Calculated properties

When La3ScS in Pm-3m is calculated with hybrid DFT (HSE06), the highest phonon frequency at q = 0 for the cell used in the calculation is 330.1 1/cm.